bare GaAs(110), surface As atom (bonded to 3 Ga, and to Al of the adsorbate; 0.2 Å below the adsorbate-free surface's top heavy atom) beside intact adsorbed AlMe3, coverage 0.74 per nm² | r²SCAN ΔSCF on r²SCAN+rVV10 geometries (remark: its lab check passed, but had no case like this; its calibration, in a metal, may not carry over) | As 3d5/2 binding energy (referenced to the vacuum level of the adsorbate-free surface, calibrated to one measured line): 45.92 eV